DFT results

At the LAK on r2SCAN geometries level, a Ga atom (bonded to 4 O; 3.55 Å from the defect) at an O vacancy holding one H (charge +1; as H on metal; the missing O was bonded to 1 Ga and 3 Zn; nearest metals Zn at 1.8 Å, Zn at 1.9 Å, Zn at 2.6 Å, Ga at 3.0 Å and In at 3.4 Å) in amorphous InGaZnO4 (remark: such values missed their lab check; a learned potential made the glass) shows a quadrupole coupling C_Q of ⁷¹Ga of 18.8 MHz.